Simulation summary

Calculations on Ti2NiAu (P4mm, No. 99) (-2.4% biaxial strain parallel to (100)) with LDA yield an average volume per atom of 14 Å3/atom.
With PBEsol, we obtain for ZrAgIn2 (P4/mmm, No. 123) a lowest optical phonon frequency at Γ (imaginary shown as negative) of 89.28 cm⁻¹.
Calculations on CaAg2Ge2 (I4/mmm, No. 139) ([110] axis strained uniaxially by -2%) with OFR2 yield a N(E) within ~0.2 eV of E_F of 0.295 states/eV per atom, an elastic strain energy of 1.884 meV atom⁻¹ and a σ_uniaxial (tensile > 0) of -1.586 GPa.
Calculations on CdHg4Se4Te (I-4m2, No. 119) with HISS yield a calculated smallest direct gap of 0.319 eV and a hole conductivity effective mass (directional harmonic mean) of 0.082 m_0.
With TM, we obtain for PtTeO4 (I-4, No. 82) an electron band mass of 0.63 m_0.
Calculations on W5TaAl2 (P-4m2, No. 115) with optB88-vdW yield a N(E) within ~0.2 eV of E_F of 0.319 states/eV per atom.
Calculations on half-Heusler HfPtGe (F-43m) (+3.6% uniaxial strain along [001]) with PBEsol yield a lowest optical phonon frequency at Γ (imaginary shown as negative) of 159.2 cm⁻¹, a directionally averaged lattice thermal conductivity κ_L at 300 K of 16.49 W/mK, a lattice contribution to the thermal conductivity normal to the c axis at 300 K of 16.67 W/mK, a c-axis component of the lattice thermal conductivity tensor at 300 K of 16.14 W/mK and a κ_l,avg (300 K, no isotope scattering) of 17.00 W/mK.
With rVV10, we obtain for GeSc2STe3 (R3m, No. 160) (+0.5% biaxial strain parallel to (0001)) an average volume per atom of 27 Å3/atom.
With vdW-DF, we obtain for Cu2CdSiO4 (C2/m, No. 12) an electron band mass of 0.42 m_0.
Calculations on CdPb2SeTe2 (I-4m2, No. 119) with HSE06 (remark: doubtful) yield an electron band mass of 0.40 m_0.
With HSE06, we obtain for Nb2Ru (P4/mmm, No. 123) a N(E) within ~0.2 eV of E_F of 0.458 states/eV per atom.
Calculations on ZnSn (Pm-3m) with r²SCAN+SOC yield an E_f of 0.3 eV per atom.
With PBEsol, we obtain for TiPdCuIn (F-43m, No. 216) a K_0 of 150 GPa.
Calculations on CaMg2Sb2O8 (P-3, No. 147) with optPBE-vdW yield an electron band mass of 0.47 m_0.
Calculations on O1-NiO2 (P-3m1) with rVV10 (remark: doubtful: it relaxed to a cell whose proportions differ from the given one's by over 8%) yield a lowest optical phonon frequency at Γ (imaginary shown as negative) of 472.2 cm⁻¹.
With PBEsol, we obtain for Mg4RhPd2Au (R-3m, No. 166) ([0001] axis strained uniaxially by -1%) a lowest optical phonon frequency at Γ (imaginary shown as negative) of 78.02 cm⁻¹.